Computed values

crystal  space group  case  method  atomic volume [Å³/atom]
orthorhombic TaVCN  Pmm2  -0.75% uniaxial strain parallel to [100]  MACE-MPA-0 (machine-learned potential)  10.1